First-principles data

r2SCAN+rVV10 predicts that Hg₄SeS₃ (P3₂21, #154) (temperature: 300) has a lattice thermal conductivity along the most conductive direction at 300 K (BTE, r2SCAN) of 1.12 W m⁻¹ K⁻¹, an isotopically pure average lattice thermal conductivity at 300 K (r2SCAN, BTE) of 0.85 W m⁻¹ K⁻¹, a τ_4ph⁻¹/τ_tot⁻¹ for heat-carrying modes (r2SCAN-BTE, T = 300 K) of 17.3 % and a phonon mean free path at which the normalized cumulative κ_L reaches 0.5 (BTE with r2SCAN, T = 300 K) of 19.6 nm.

r2SCAN meta-GGA gives Sc6MoO12 (R-3) a lattice thermal conductivity along the most conductive direction at 300 K (BTE, r2SCAN) of 5.77 W m⁻¹ K⁻¹.

r2SCAN+rVV10 gives stannite Ag₂ZnGeS₄ a lattice thermal conductivity along the most conductive direction at 300 K (BTE, r2SCAN) of 1.31 W m⁻¹ K⁻¹.

r2SCAN meta-GGA gives Tb₂MgSe₄ (Fd3̄m, #227) a lattice thermal conductivity along the most conductive direction at 300 K (BTE, r2SCAN) of 4.72 W m⁻¹ K⁻¹ and a r2SCAN isotope effect P = (κ_pure − κ_nat)/κ_nat on the lattice thermal conductivity at 300 K of 1.19 %.

r2SCAN meta-GGA gives BaZnTe₂O₇ (Ama2, #40) a lattice thermal conductivity along the most conductive direction at 300 K (BTE, r2SCAN) of 4.56 W m⁻¹ K⁻¹.

r2SCAN meta-GGA predicts that CsUNbO₆ (P2₁/c, #14) has a lattice thermal conductivity along the most conductive direction at 300 K (BTE, r2SCAN) of 1.04 W m⁻¹ K⁻¹.

r2SCAN meta-GGA predicts that CaSmAlO4 (I4mm) has a lattice thermal conductivity along the most conductive direction at 300 K (BTE, r2SCAN) of 7.38 W m⁻¹ K⁻¹.

r2SCAN meta-GGA predicts that Cu₂SnTeS₂ (Imm2, #44) has a lattice thermal conductivity along the most conductive direction at 300 K (BTE, r2SCAN) of 5.55 W m⁻¹ K⁻¹.

r2SCAN+rVV10 predicts that AgZnGaTe₃ (I4̄2d, #122) (temperature: 300) has a lattice thermal conductivity along the most conductive direction at 300 K (BTE, r2SCAN) of 2.70 W m⁻¹ K⁻¹, an isotopically pure average lattice thermal conductivity at 300 K (r2SCAN, BTE) of 2.51 W m⁻¹ K⁻¹, a τ_4ph⁻¹/τ_tot⁻¹ for heat-carrying modes (r2SCAN-BTE, T = 300 K) of 21.1 %, a phonon mean free path at which the normalized cumulative κ_L reaches 0.5 (BTE with r2SCAN, T = 300 K) of 121.8 nm, a κ_L along a at 300 K (BTE, r2SCAN) of 2.70 W m⁻¹ K⁻¹ and a b-axis lattice thermal conductivity at 300 K from the Boltzmann transport equation with r2SCAN of 2.70 W m⁻¹ K⁻¹.

r2SCAN+rVV10 gives MgHg₂ZnSe₄ (I4̄, #82) a lattice thermal conductivity along the most conductive direction at 300 K (BTE, r2SCAN) of 0.66 W m⁻¹ K⁻¹.

r2SCAN+rVV10 gives half-Heusler YNiSb a lattice thermal conductivity along the most conductive direction at 300 K (BTE, r2SCAN) of 9.77 W m⁻¹ K⁻¹.

r2SCAN meta-GGA gives Ba₄TiO₆ (R3̄c, #167) a lattice thermal conductivity along the most conductive direction at 300 K (BTE, r2SCAN) of 2.38 W m⁻¹ K⁻¹.

r2SCAN meta-GGA gives corundum-type In₂S₃ a lattice thermal conductivity along the most conductive direction at 300 K (BTE, r2SCAN) of 4.45 W m⁻¹ K⁻¹.

r2SCAN meta-GGA gives LaScTeO₆ (P3̄1c, #163) a lattice thermal conductivity along the most conductive direction at 300 K (BTE, r2SCAN) of 6.16 W m⁻¹ K⁻¹.

r2SCAN meta-GGA gives KDyTe₂ (R3̄m, #166) a lattice thermal conductivity along the most conductive direction at 300 K (BTE, r2SCAN) of 3.25 W m⁻¹ K⁻¹.

r2SCAN+rVV10 gives K₂Ni₃Se₄ (Fddd, #70) a lattice thermal conductivity along the most conductive direction at 300 K (BTE, r2SCAN) of 2.19 W m⁻¹ K⁻¹.

r2SCAN meta-GGA gives pyrochlore Y2Ge2O7 (Fd-3m) a lattice thermal conductivity along the most conductive direction at 300 K (BTE, r2SCAN) of 7.80 W m⁻¹ K⁻¹.

r2SCAN meta-GGA gives Na₂ZnSiO₄ (Pc, #7) a lattice thermal conductivity along the most conductive direction at 300 K (BTE, r2SCAN) of 6.73 W m⁻¹ K⁻¹.

r2SCAN meta-GGA predicts that Na₂MgSiO₄ (Pc, #7) has a lattice thermal conductivity along the most conductive direction at 300 K (BTE, r2SCAN) of 7.43 W m⁻¹ K⁻¹.

r2SCAN+rVV10 predicts that HgCd₂Te₃ (Cc, #9) has a lattice thermal conductivity along the most conductive direction at 300 K (BTE, r2SCAN) of 0.95 W m⁻¹ K⁻¹.

r2SCAN meta-GGA gives monoclinic Y₂O₃ a lattice thermal conductivity along the most conductive direction at 300 K (BTE, r2SCAN) of 5.38 W m⁻¹ K⁻¹.

r2SCAN+rVV10 gives MgZn4Te5 (I-4) (temperature: 300) a lattice thermal conductivity along the most conductive direction at 300 K (BTE, r2SCAN) of 14.78 W m⁻¹ K⁻¹, an isotopically pure average lattice thermal conductivity at 300 K (r2SCAN, BTE) of 15.01 W m⁻¹ K⁻¹, a τ_4ph⁻¹/τ_tot⁻¹ for heat-carrying modes (r2SCAN-BTE, T = 300 K) of 20.2 %, a phonon mean free path at which the normalized cumulative κ_L reaches 0.5 (BTE with r2SCAN, T = 300 K) of 481.8 nm, a κ_L along a at 300 K (BTE, r2SCAN) of 14.78 W m⁻¹ K⁻¹ and a b-axis lattice thermal conductivity at 300 K from the Boltzmann transport equation with r2SCAN of 14.78 W m⁻¹ K⁻¹.

r2SCAN+rVV10 predicts that RbMg4P3 (R-3m) has a lattice thermal conductivity along the most conductive direction at 300 K (BTE, r2SCAN) of 4.75 W m⁻¹ K⁻¹.

r2SCAN+rVV10 predicts that wurtz-kesterite Ag₂ZnSiS₄ has a lattice thermal conductivity along the most conductive direction at 300 K (BTE, r2SCAN) of 0.60 W m⁻¹ K⁻¹.

r2SCAN meta-GGA predicts that Ba3Sr4O7 (R-3m) (temperature: 300) has a lattice thermal conductivity along the most conductive direction at 300 K (BTE, r2SCAN) of 3.85 W m⁻¹ K⁻¹, an isotopically pure average lattice thermal conductivity at 300 K (r2SCAN, BTE) of 3.73 W m⁻¹ K⁻¹, a τ_4ph⁻¹/τ_tot⁻¹ for heat-carrying modes (r2SCAN-BTE, T = 300 K) of 13.9 %, a phonon mean free path at which the normalized cumulative κ_L reaches 0.5 (BTE with r2SCAN, T = 300 K) of 16.6 nm, a κ_L along a at 300 K (BTE, r2SCAN) of 3.85 W m⁻¹ K⁻¹ and a b-axis lattice thermal conductivity at 300 K from the Boltzmann transport equation with r2SCAN of 3.85 W m⁻¹ K⁻¹.

r2SCAN+rVV10 gives chalcopyrite ZnGeP₂ a lattice thermal conductivity along the most conductive direction at 300 K (BTE, r2SCAN) of 44.08 W m⁻¹ K⁻¹.

r2SCAN+rVV10 gives Ag2MgGeTe4 (I-4) (temperature: 300) a lattice thermal conductivity along the most conductive direction at 300 K (BTE, r2SCAN) of 0.92 W m⁻¹ K⁻¹, an isotopically pure average lattice thermal conductivity at 300 K (r2SCAN, BTE) of 0.89 W m⁻¹ K⁻¹, a τ_4ph⁻¹/τ_tot⁻¹ for heat-carrying modes (r2SCAN-BTE, T = 300 K) of 27.6 %, a phonon mean free path at which the normalized cumulative κ_L reaches 0.5 (BTE with r2SCAN, T = 300 K) of 34.4 nm, a κ_L along a at 300 K (BTE, r2SCAN) of 0.92 W m⁻¹ K⁻¹ and a b-axis lattice thermal conductivity at 300 K from the Boltzmann transport equation with r2SCAN of 0.92 W m⁻¹ K⁻¹.

r2SCAN meta-GGA predicts that chalcopyrite BeGeN₂ (temperature: 300) has a lattice thermal conductivity along the most conductive direction at 300 K (BTE, r2SCAN) of 88.18 W m⁻¹ K⁻¹, an isotopically pure average lattice thermal conductivity at 300 K (r2SCAN, BTE) of 95.26 W m⁻¹ K⁻¹, a τ_4ph⁻¹/τ_tot⁻¹ for heat-carrying modes (r2SCAN-BTE, T = 300 K) of 1.2 %, a phonon mean free path at which the normalized cumulative κ_L reaches 0.5 (BTE with r2SCAN, T = 300 K) of 256.8 nm, a κ_L along a at 300 K (BTE, r2SCAN) of 74.18 W m⁻¹ K⁻¹ and a b-axis lattice thermal conductivity at 300 K from the Boltzmann transport equation with r2SCAN of 74.18 W m⁻¹ K⁻¹.

r2SCAN meta-GGA predicts that Hg₂BeTe₃ (Cc, #9) (temperature: 300) has a lattice thermal conductivity along the most conductive direction at 300 K (BTE, r2SCAN) of 0.77 W m⁻¹ K⁻¹, an isotopically pure average lattice thermal conductivity at 300 K (r2SCAN, BTE) of 0.72 W m⁻¹ K⁻¹, a τ_4ph⁻¹/τ_tot⁻¹ for heat-carrying modes (r2SCAN-BTE, T = 300 K) of 27.6 %, a phonon mean free path at which the normalized cumulative κ_L reaches 0.5 (BTE with r2SCAN, T = 300 K) of 58.9 nm, a κ_L along a at 300 K (BTE, r2SCAN) of 0.74 W m⁻¹ K⁻¹ and a b-axis lattice thermal conductivity at 300 K from the Boltzmann transport equation with r2SCAN of 0.64 W m⁻¹ K⁻¹.

r2SCAN meta-GGA predicts that CdInSbTe (Pmn21) (temperature: 300) has a lattice thermal conductivity along the most conductive direction at 300 K (BTE, r2SCAN) of 5.46 W m⁻¹ K⁻¹, an isotopically pure average lattice thermal conductivity at 300 K (r2SCAN, BTE) of 5.07 W m⁻¹ K⁻¹, a τ_4ph⁻¹/τ_tot⁻¹ for heat-carrying modes (r2SCAN-BTE, T = 300 K) of 19.8 %, a phonon mean free path at which the normalized cumulative κ_L reaches 0.5 (BTE with r2SCAN, T = 300 K) of 194.0 nm, a κ_L along a at 300 K (BTE, r2SCAN) of 5.46 W m⁻¹ K⁻¹ and a b-axis lattice thermal conductivity at 300 K from the Boltzmann transport equation with r2SCAN of 4.52 W m⁻¹ K⁻¹.

r2SCAN+rVV10 predicts that CuAl₅Te₈ (P4̄2m, #111) has a lattice thermal conductivity along the most conductive direction at 300 K (BTE, r2SCAN) of 5.86 W m⁻¹ K⁻¹.

r2SCAN meta-GGA predicts that La₃GaO₆ (Cmc2₁, #36) has a lattice thermal conductivity along the most conductive direction at 300 K (BTE, r2SCAN) of 4.19 W m⁻¹ K⁻¹.